Computed values

Compound & Symmetry & Method & Calculated electronic band gap [eV] \\
\hline
β-NaCaAlF₆ & - & r²SCAN & 8.2 \\
NaZnP & P4/nmm & HSE06 & 1.8 \\